RS-DDH run on trigonal InSbCl6 (P312, no. 149) finished: calculated max. energy gap near EF = 4.609 eV, calculated energy gap between occupied and unoccupied states = 4.609 eV
DFT (PBEsol) run on Lu2GeSiO7 (Cm), neutral Cu interstitial, 33-atom cell (remark: doubtful) finished: calculated max. energy gap near EF = 1.239 eV